Simulation summary

Formula  System  Functional  Remark  Principal ¹⁰⁷Ag hyperfine value (smallest in size) [MHz]  Principal ¹⁰⁷Ag hyperfine value (middle in size) [MHz]  Principal ¹⁰⁷Ag hyperfine value (largest in size) [MHz]  Core-polarization part of the isotropic ¹⁰⁷Ag hyperfine coupling [MHz]
β-Ga<sub>2</sub>O<sub>3</sub>  Ag<sub>Ga</sub>, charge -1, spin 1/2, on the Ga site with 6 O at a mean 2.00 Å, about C1 symmetry, nucleus: Ag with 6 O at 2.08 to 2.41 Å, part of the defect and with the most spin  HSE06 hybrid DFT  transition-metal guests' couplings missed their lab check; the orbital term is left out, and may be large  54.0  91.8  182  22.4